Computed values

benzaldehyde adsorbed on bare W(110), coverage 0.88 per nm², intact by vdW-DF2 → d_min(O_ads-W_surf) 2.03 Å